DFT results

Sn4C2AsSe [Amm2] by hybrid DFT (HSE06) → calculated band gap 0.00 eV